- monoclinic hafnium oxide (space group P2₁/c, #14), sulfur–titanium defect pair (S_O–Ti_Hf), charge -2, spin 1, on the O site with 3 Hf at a mean 2.08 Å, about C1 symmetry, nucleus: Ti with 6 O at 2.16 to 2.31 Å and 1 S at 2.33 Å, part of the defect and with the most spin: PBEsol on HSE06 geometries (remark: transition-metal guests' couplings missed their lab check; the orbital term is left out, and may be large) axial ⁴⁷Ti hyperfine coupling b (A∥ = a + 2b) -2.74 MHz
- ZrO₂(1̄11) (monoclinic, hydroxylated, 2.3 terminal OH + 2.3 bridging OH + 2.3 H₂O per nm²), C atom (in C2H5Zn; bonded to 2 H, C and Zn) of the adsorbed product of the step O-H* + ZnEt2 → O-ZnEt* + C2H6, surface concentration Γ = 0.75 nm⁻²: r²SCAN+rVV10 (remark: the product may have lower forms) bond length C-H 1.10 Å, bond length C-C 1.53 Å, bond length C-Zn 1.96 Å, height above the adsorbate-free surface's top heavy atom 1.6 Å